{"compound": "O_i in a melt-quenched a-InGaZnO₄ model, dT/dt = -3 K/ps during the quench", "system": "at a site where it rests at charge 0 as a peroxide ion, with O bonded to Zn at 2.08 Å, Ga at 2.20 Å, Zn at 2.21 Å, and O bonded to Ga at 1.93 Å, In at 2.20 Å", "method": "HSE06 (relaxed in HSE06)", "remark": "a learned potential made the glass; not checked against measurements, and a related check on crystals missed; one site in one model; includes a lasting rearrangement of the glass", "(-2/-1) defect level below the bottom of the conduction band [eV]": 1.40, "(-2/0) defect level above the top of the valence band [eV]": 1.48, "(-2/-1) defect level above the top of the valence band [eV]": 1.17}
{"compound": "Mo on N's site in free-standing monolayer h-BN", "method": "r2SCAN+rVV10 + spin-orbit coupling", "remark": "the conduction band edge is a weakly bound state; such values missed their lab check", "donor ionization energy (0/+1) [eV]": 4.85, "(-1/0) defect level below the bottom of the conduction band [eV]": 1.35}
{"compound": "self-trapped holes (a peroxide at charge +2) in amorphous In-Zn oxide (In:Zn = 5:1)", "system": "on atoms within a few Å of an O site at the top of the valence band, originally bonded to In at 2.16 Å, In at 2.16 Å, In at 2.25 Å, In at 2.49 Å", "method": "DFT (r2SCAN)", "remark": "a learned potential made the glass; not checked against measurements, and a related check on crystals missed; a single hole may be bound too weakly; one site in one model; the holes would rather be in the valence band", "donor ionization energy (0/+1) [eV]": 1.07, "(0/+1) defect level above the top of the valence band [eV]": -0.03}
{"compound": "F on O's site in amorphous In-Ga-Zn oxide (In:Ga:Zn = 1:1:2)", "system": "at an O site originally bonded to Zn at 1.93 Å, Zn at 2.01 Å, In at 2.08 Å, Zn at 2.11 Å", "method": "hybrid DFT (HSE06)", "remark": "a learned potential made the glass; not checked against measurements; one site in one model; one of its charges may have a lower form; includes a lasting rearrangement of the glass", "(-1/+1) defect level below the bottom of the conduction band [eV]": -0.33}